Ag₂SnS₂Cl₂ [R3̄m] was studied in r2SCAN, where its heat of formation equals -0.47 eV/atom.
A (101̄0) slab of MoRuP₂ [P6₃/mmc] was studied in r2SCAN, where its electron work function equals 4.93 eV.
Li₅AgIn₄Al₂Te₁₂ [C2] was studied in r2SCAN, where its volume per atom equals 32.4 Å³ per atom.
Within r2SCAN+rVV10, HgZn₂ [Cmcm] is found to have an elastic shear modulus of 27 GPa and a Young's modulus of elasticity of 70 GPa.
Within HSE06, Li₂GeV₂O₈ [P4̄] (temperature: 300) is found to have a lattice thermal conductivity along the c axis at 300 K (BTE, HSE06) of 1.97 W m-1 K-1.
Within Boltzmann equation in PET-MAD, on a structure that the potential relaxed and DFT didn't, MgGa₂SnN₄ [I4̄2m] (temperature: 300) is found to have an average lattice thermal conductivity at 300 K from the Boltzmann transport equation with a machine-learned potential of 65.83 W m-1 K-1, a BTE-calculated κ_latt in the direction of easiest heat flow at 300 K (ML interatomic potential) of 66.50 W m-1 K-1, a lattice thermal conductivity along the least conductive direction at 300 K (BTE, machine-learned potential) of 65.50 W m-1 K-1, a ratio of κ_L along the most conductive direction to that along the least conductive at 300 K (Boltzmann transport, ML interatomic potential) of 1.02, an average isotopically pure lattice thermal conductivity at 300 K (BTE, machine-learning potential) of 73.50 W m-1 K-1 and a mean ratio of phonon linewidth to phonon frequency at 300 K from the Boltzmann equation with MLIP force constants of 0.41 %.
Tl₂SiS₄ [P1̄] was studied in r2SCAN+rVV10, where its volume per atom equals 25.9 Å³ per atom.
In₅SnO₆(OH)₆ [P1] was studied in r2SCAN, from the optical spectrum, where its ħω_p (Drude) equals 2.69 eV.